wurtzite GaN, V_N-P_N associate, charge 0, spin 1/2, about Cs symmetry, nucleus: Ga with 4 N at 1.93 to 1.94 Å, 6.19 Å from the atom with the most spin; PBEsol on HSE06 geometries (remark: the isotropic part lacks core polarization); gallium-69 contact hyperfine constant: 67.1 MHz; anisotropic part (A∥ − a_iso)/2 of the ⁶⁹Ga hyperfine interaction: 4.99 MHz
monoclinic Ga₂O₃, W_Ga, charge +2, spin 1/2, on the Ga site with 6 O at a mean 2.00 Å, about Cs symmetry, nucleus: Ga with 6 O at 1.90 to 2.12 Å, 3.14 Å from the atom with the most spin, mean of 2 alike; DD-PBE0 on HSE06 geometries (remark: the isotropic part lacks core polarization); gallium-69 contact hyperfine constant: 187 MHz; anisotropic part (A∥ − a_iso)/2 of the ⁶⁹Ga hyperfine interaction: 3.83 MHz